First-principles data

Crystal & Space group & Theory & Crystal density [g/cm^3] & Decomposition energy (negative if stable) [meV atom⁻¹] & Density of states at the Fermi energy [per eV per atom] \\
\hline
Y$_4$Rh$_4$Si$_7$ & Cmcm & r²SCAN & 6.02 & 37 & 0.41 \\